- RuIr3 in P4/mmm, (110) surface, 7.6 Å film: r2SCAN+SOC density of states within about 0.2 eV of the Fermi energy 1.299 states/eV per atom
- ZrMoN in P4/nmm, (100) surface plane, 6.4 Å slab: LDA density of states within about 0.2 eV of the Fermi energy 0.907 states/eV per atom